Simulation summary

r2SCAN+rVV10 predicts that SbInO3 in Cm (remark: doubtful: it includes the strain energy of another functional's geometry) has a formation energy per atom of -1.64 eV atom⁻¹.

OFR2 gives Sn4P5N3 in R3 a formation energy per atom of 0.11 eV atom⁻¹.

DFT-LDA predicts that Pt7Ge in Fm-3m (remark: doubtful: it includes the strain energy of another functional's geometry) has a formation energy per atom of -0.12 eV atom⁻¹.

SevenNet-0+D3(BJ) (machine-learned potential) gives NOF in P212121 (remark: doubtful: it relaxed to a cell whose proportions differ from the given one's by over 8%) a formation energy per atom of -0.53 eV atom⁻¹.